Calculated properties

(100)-oriented HfCo2Al5 surface (space group I4/mmm), 3.9 Å thin film
functional: DFT (PBEsol)
computed bandgap: 0.00 eV

CaFe4Al8 (space group C2/m), N_{i} (q = 0) defect, periodic cell with 26 atoms
functional: PBEsol+DMFT
largest local d moment surviving at long times in the paramagnet: 1.026 Bohr magnetons
largest instantaneous d-electron local moment: 1.925 Bohr magnetons